{"formula": "SnCdBeSiP₄", "sg": "I4̄", "xc": "vdW-DF3-opt1", "excess enthalpy over a mechanical mixture of I4̄ BeCdSn₂P₄ and I4̄ BeCdSi₂P₄ [meV/atom]": 28.81}